First-principles data

transition-state theory on r²SCAN+rVV10 predicts that the reaction HfCl4 → HfCl3* + Cl* at a full inhibitor layer of isopropanol (bound by iPrOH + OH* → C3H7O* + H2O; 5.0 per nm²) on amorphous HfO₂ film surface with an areal OH density of 6.7/nm² (10 Pa gas pressure, 1.19 nm² cell) (remark: not checked against measurements; from a constrained structure, not a true saddle; one patch of a glass that a learned potential made; with estimated vibrations) has a decadic logarithm of the rate coefficient in s⁻¹ for reaction out of the adsorbed state at 250 °C of 0.1.
HSE06-D3(BJ)//r²SCAN+rVV10 predicts that the reaction AlH3(NMe3) → AlH3* + NMe3 (AlH3(NMe3) = trihydrido(trimethylamine)aluminium) on amorphous SiO₂ film surface with an areal OH density of 4.1/nm² (1.45 nm² supercell) (remark: r2SCAN+rVV10 missed its lab check on barriers; one patch of a glass that a learned potential made; the saddle may be that of another motion; the slab has a lower form) has an energy barrier with respect to the adsorbed state of 0.91 eV and a ΔETS (vs. separated reactants) of -0.38 eV.
rev-vdW-DF2//r²SCAN+rVV10 predicts that the reaction [C5H7O2]* + HfCp2Me2 → Me* + [C5H7O2]Hf(C5H5)2Me* (HfCp2Me2 = bis(cyclopentadienyl)dimethylhafnium) at a full inhibitor layer of acetylacetone (enol) (bound by Hacac → C5H7O2* + ½ H2; 2.7 per nm²) on clean Cu(111) (1.48 nm² supercell) (remark: not checked against measurements) has an adsorbed-product state energy with respect to the isolated reactants of -1.07 eV.
transition-state theory on rev-vdW-DF2//r²SCAN+rVV10 predicts that the reaction MoO2(acac)2 → C10H13MoO6* + H* (by C-H scission, on the surface's metal atoms; MoO2(acac)2 = bis(acetylacetonato)dioxomolybdenum) on bare TiN(100) surface (10 Pa gas pressure, 1.78 nm² cell) (remark: this method missed its lab check on sticking probabilities; crowded by its periodic images; the adsorbed molecule has a nearly broken bond; with estimated vibrations) has an Arrhenius activation energy referenced to the adsorbed state at 250 °C of 1.09 eV and a decadic logarithm of the rate coefficient in s⁻¹ for reaction out of the adsorbed state at 250 °C of 1.7.
transition-state theory on optB88-vdW//r²SCAN+rVV10 gives the reaction O-H* + MoO2Cl2 → O-MoO2Cl* + HCl at a full inhibitor layer of (dimethylamino)dimethyl(3,3,3-trifluoropropyl)silane (bound by SiMe2(C2H4CF3)(NMe2) + H* → SiC5H10F3* + C2H7N; 1.8 per nm²) on amorphous Al₂O₃ film surface with an areal OH density of 7.2/nm² (10 Pa gas pressure, 1.11 nm² cell) (remark: not checked against measurements; from a constrained structure, not a true saddle; one patch of a glass that a learned potential made; the slab has a lower form; with estimated vibrations) an Arrhenius activation energy referenced to the adsorbed state at 400 °C of 0.89 eV, a decadic logarithm of the rate coefficient in s⁻¹ for reaction out of the adsorbed state at 400 °C of 3.9 and a log10 of the reaction probability at 400 °C of -9.4.
transition-state theory on optB88-vdW//r²SCAN+rVV10 gives HfCl4 adsorbed on a full inhibitor layer of phenol (bound by phenol → C6H5O* + H*; 1.7 per nm²) on non-crystalline Si₃N₄ with 4.3 surface NH₂ and 4.3 surface NH per square nanometer (10 Pa gas pressure, 1.16 nm² cell) (remark: not checked against measurements; one patch of a glass that a learned potential made; the slab has a lower form; with estimated vibrations) a log10 θ_mol,eq (fractional, non-reactive) at 250 °C of 0.0.
rev-vdW-DF2//r²SCAN+rVV10 predicts that WF6 adsorbed on a full inhibitor layer of aniline (bound by aniline → C6H6N* + ½ H2; 2.7 per nm²) on clean W(110) (1.48 nm² supercell) (remark: not checked against measurements; the adsorbed precursor is ionized, so this holds only at about one per cell) has an adsorption energy for molecular (undissociated) adsorption, negative if favourable of -0.99 eV.
r²SCAN+rVV10 predicts that the reaction SiC2H5Cl2* → SiCH3Cl* + CH2* + Cl* at a full inhibitor layer of dichlorodimethylsilane (bound by SiMe2Cl2 → SiC2H5Cl2* + ½ H2; 2.5 per nm²) on clean Ru(0001) (1.57 nm² supercell) (remark: this method missed its lab check on layers' densities and losses; other bonds change too; some of the layer's molecules broke further as it was packed; the products may lie far above their lowest places) has a reaction energy with products adsorbed of -1.34 eV.